DFT results

compound & space group & system & theory & remark & result & lab value \\
\hline
Ru1 Si1 Zr1 & P-62m & - & r²SCAN & - & a-axis length 6.680 Å; cell length c 3.695 Å & a = 6.684, c = 3.672 Å (Fe2P type, 298 K) \\
C2H6 on clean Cu(111) & - & 1.14 intact molecules per nm² & r2SCAN+rVV10 & - & surface distortion energy 0.00 eV; molecular deformation energy on adsorption 0.00 eV; interaction energy of adsorbate and substrate frozen in their adsorbed geometries -0.27 eV; E_ads,nl (nonlocal dispersion part of the adsorption energy) -0.19 eV & - \\
gas-phase dissociative electron attachment e⁻ + MoF5(NHtBu) → MoF5⁻ + NHtBu & - & - & B2GP-PLYP-D3(BJ)//ωB97X-D3(BJ) & not checked against measurements & thermodynamic threshold energy at 0 K -0.77 eV & - \\
water attack on cluster-modeled SiO2 (Si(OH)3-OSi(OH)3) with Si-O bond rupture in aqueous solution & - & alt. to lowest path found, associative mechanism, pure H₂O, 3 additional explicit H₂O & ωB97M-V/SMD//B3LYP-D4 & this method missed its lab check & ΔG‡(25 °C, largest rise from reactants or any earlier minimum) 82.0 kJ/mol & - \\
wurtzite AlN with Ca on 16.7% of the cation sites and Zr on 16.7% of the cation sites & - & (0001) film at -3% biaxial strain, one quasi-random Al32Ca8Zr8N48 cell & HSE06 on r2SCAN+rVV10 geometries & this method missed its lab check & calculated energy band gap (counting any defect levels) 2.71 eV & - \\
gaseous InMe2(OMe2) & - & name: (dimethyl ether)dimethylindium & ωB97M-V//ωB97X-D3(BJ) & not checked against measurements & adiabatic ionisation energy 5.01 eV & - \\
aqueous [Fe(NH2OH)(H2O)5]³⁺ & - & octahedral, sextet, ligand bound by 1 O on N, protonated at amine N; ligand, in any protonation state: hydroxylamine & B3LYP-D4/C-PCM with no outer waters & - & maximum harmonic vibrational wavenumber 3800 cm^-1 & - \\
TiO2 in its rutile form & - & (110) film clamped to the lattice of RhO2, space group Cmm2, the ideal rutile cell's axes a ≤ b & LDA & not checked against measurements; the cell is polar, so this may be a frozen ferroelectric's response; undoped rutile TiO2 comes out much too soft & formal-charge ionic polarization 25.0 μC cm⁻² & - \\
Si(111):H (one H per top-layer Si) & - & reaction Si-H* + AlMe2(OiPr) → Si-AlMe(OiPr)* + CH4 (ligand exchange on a hydrogen-ended surface), computational cell spanning 1.15 nm^2 & r2SCAN+rVV10 & - & Al–Si interatomic distance for the new bond in the product structure 2.44 Å & - \\
HF-mediated Si–N bond cleavage in the Si(NH2)2(OH)-N(SiH3)2 cluster model of SiN_x in water & - & plus 3 explicit H2O, etchant conc. 1 M, proceeding associatively & ωB97M-V/SMD//B3LYP-D4 & this method missed its lab check & electronic energy ΔE of the product complex referenced to the free reactants -142.8 kJ/mol & - \\
bare W(110) & - & reaction Mo(NMe2)4 → Mo(NMe2)3* + NMe2* (Mo(NMe2)4 = tetrakis(dimethylamido)molybdenum) at a full inhibitor layer of (dimethylamino)trimethylsilane (bound by SiMe3(NMe2) → SiC5H14N* + ½ H2; 2.0 per nm²), 1.48 nm² cell, gas at 10 Pa & transition-state theory on r2SCAN+rVV10 & not checked against measurements; the inhibitors move aside, over an unknown barrier; with estimated vibrations & log10(A / s⁻¹) for the reaction from the adsorbed state at 250 °C 8.6; log10 of the rate constant from the adsorbed state in s⁻¹ at 250 °C -13.4 & - \\
MgO & Fm-3m & B on Mg's site next to interstitial H, charge 0, atom: B with 1 H at 1.14 Å, 3 O at 1.56 Å and 3 Mg at 2.51 Å, part of the defect & HSE06 ΔSCF on r2SCAN geometries & such values missed their lab check, which had only other elements & B 1s XPS chemical shift vs. B on the Mg site (q = +1) -3.10 eV & - \\